With r2SCAN, we obtain for Y2Pt3PdZn2 [P3m1] a basal-plane resistivity due to electron-phonon scattering at 300 K of 13.42 μΩ·cm, a phonon-induced electrical resistivity in the c direction at 300 K of 21.32 μΩ·cm, an electron-phonon mass enhancement parameter λ of 0.249 and an electron mean free path at 300 K of 10.98 nm.
In the lab, Au (Fm-3m) shows a resistivity of 2.35 μΩ cm (bulk) and an electron–phonon coupling constant of 0.13 (femtosecond pump-probe reflectivity). In the lab, Au (fcc, Fm-3m) shows a resistivity of 2.35 μΩ cm (293 K). Calculations on Au [R-3m] with r2SCAN yield a basal-plane resistivity due to electron-phonon scattering at 300 K of 3.275 μΩ·cm, a phonon-induced electrical resistivity in the c direction at 300 K of 3.757 μΩ·cm, an electron-phonon mass enhancement parameter λ of 0.253 and an electron mean free path at 300 K of 25.76 nm.